Simulation summary

When gaseous Pt(OH)(Me-amd) (name: (N,N'-dimethylacetamidinato)(hydroxo)platinum) is calculated with ωB97M-V//ωB97X-D3(BJ) (remark: not checked against measurements; spin-contaminated), the vertical electron detachment energy of the rearranged anion is 2.76 eV.